RPBE//r2SCAN+rVV10 gives a neutral Si atom on Ge's site in clean strained Ge(001)-(2×1), ε∥ = −3.0% (1.20 nm² surface cell) (remark: r2SCAN+rVV10 missed its lab check) a segregation energy from the ninth atomic layer to the top atomic layer (negative if favourable) of 0.23 eV, a segregation energy from the ninth atomic layer to the second atomic layer (negative if favourable) of 0.02 eV, a segregation energy from the ninth atomic layer to the third atomic layer (between the dimer rows) (negative if favourable) of 0.02 eV, a segregation energy from the ninth atomic layer to the third atomic layer (under a dimer row) (negative if favourable) of -0.03 eV, a segregation energy from the ninth atomic layer to the fourth atomic layer (between the dimer rows) (negative if favourable) of 0.04 eV and a segregation energy from the ninth atomic layer to the fourth atomic layer (under a dimer row) (negative if favourable) of -0.02 eV. HSE06-D3(BJ)//r2SCAN+rVV10 gives a neutral Sn atom on Si's site in Cl-covered Si(001)-2×1 (2.36 nm² cell) (remark: r2SCAN+rVV10 missed its lab check) a segregation energy from the ninth atomic layer to the top atomic layer (negative if favourable) of -0.05 eV, a segregation energy from the ninth atomic layer to the second atomic layer (negative if favourable) of -0.09 eV, a segregation energy from the ninth atomic layer to the third atomic layer (between the dimer rows) (negative if favourable) of -0.22 eV, a segregation energy from the ninth atomic layer to the third atomic layer (under a dimer row) (negative if favourable) of 0.07 eV, a segregation energy from the ninth atomic layer to the fourth atomic layer (between the dimer rows) (negative if favourable) of -0.19 eV and a segregation energy from the ninth atomic layer to the fourth atomic layer (under a dimer row) (negative if favourable) of 0.14 eV. r2SCAN+rVV10 predicts that a neutral As atom on Si's site in hydrogen-covered silicon (001)-2×1 surface with its in-plane lattice parameter changed by +1.5% (2.44 nm² surface cell) (remark: this method missed its lab check) has a segregation energy from the ninth atomic layer to the top atomic layer (negative if favourable) of 0.28 eV, a segregation energy from the ninth atomic layer to the second atomic layer (negative if favourable) of -0.05 eV, a segregation energy from the ninth atomic layer to the third atomic layer (between the dimer rows) (negative if favourable) of 0.12 eV, a segregation energy from the ninth atomic layer to the third atomic layer (under a dimer row) (negative if favourable) of -0.11 eV, a segregation energy from the ninth atomic layer to the fourth atomic layer (between the dimer rows) (negative if favourable) of 0.09 eV and a segregation energy from the ninth atomic layer to the fourth atomic layer (under a dimer row) (negative if favourable) of -0.03 eV. r2SCAN+rVV10 predicts that a neutral N atom on Si's site in 2×1 reconstruction of the clean Si(001) surface (2.36 nm² surface cell) (remark: this method missed its lab check; includes a rearrangement of the surface) has a segregation energy from the ninth atomic layer to the top atomic layer (negative if favourable) of -2.42 eV, a segregation energy from the ninth atomic layer to the third atomic layer (between the dimer rows) (negative if favourable) of 0.11 eV, a segregation energy from the ninth atomic layer to the third atomic layer (under a dimer row) (negative if favourable) of -1.41 eV, a segregation energy from the ninth atomic layer to the fourth atomic layer (between the dimer rows) (negative if favourable) of 0.06 eV, a segregation energy from the ninth atomic layer to the fourth atomic layer (under a dimer row) (negative if favourable) of -1.66 eV and a segregation energy from the ninth atomic layer to the sixth atomic layer (negative if favourable) of 0.05 eV.